Calculated properties

r²SCAN predicts that the V_Ta–O complex in ditantalum nitride (P-31m) (O with 5 Ta and 2 N neighbors) has a ħω_min of the three O normal modes (frozen host) of 46 meV, a second-lowest of the three local vibrational mode energies of O (host atoms fixed) of 57 meV and a highest O vibrational frequency ħω in the rigid-lattice approximation of 67 meV.
r²SCAN predicts that O migration by the interstitial mechanism in Ti2AlC (P63/mmc) (at the highest saddle for diffusion within the (001) plane, O next to 1 Al and 2 Ti) has a vibrational quantum of O for the lower of two modes orthogonal to the reaction coordinate (rigid host) of 49 meV and a ħω of O (stiffer of two modes perpendicular to the path, fixed host) of 69 meV.